r2SCAN+rVV10 predicts that the ligand transfer F* + TiCl4 → Cl* + TiFCl3, which hands Cl to a top Y atom (originally bonded to 8 F) on (010) YF$_3$ surface (1.66 nm² supercell) has a zero-point correction to the adsorption energy before reaction of 0.03 eV and a ZPE correction to the reaction energy (separated reactants → separated products) of 0.00 eV. r2SCAN+rVV10 gives the etch step (*N)2SiF2 + HCl(g) → (*N)SiClF2 + *NH (HCl breaking the Si-N back bond; once the site has reacted with 1 HF; the site also has a dative bond to *NH2) on (0001) face of beta-Si$_3$N$_4$ carrying 6.0 OH and 6.0 NH groups per square nanometer (cell area 1.50 nm²) (remark: a proton is already shared or passed in the adsorbed state; other bonds change too; the surface is metastable, as it has a lower form) a ZPE correction to the reactant adsorption energy of 0.14 eV.